| Crystal | Method | Remark | E_TS − E_IS, with the reactants adsorbed separately as the initial state [eV] |
|---|---|---|---|
| the reaction cyclo[CH(O)CHCHCHCH]* + O* → cyclo[CCH(O)CHCHCH]* + OH* on Ru(10-15) | r²SCAN+rVV10//rev-vdW-DF2 | the same calculation in rev-vdW-DF2 missed its lab check | 1.57 |
| reaction MoO(CH3)F3* + H* → MoOF3* + CH4* on the Mo(110) surface | optB88-vdW//rev-vdW-DF2 | the same calculation in rev-vdW-DF2 missed its lab check; only an estimate, as no saddle converged | 1.29 |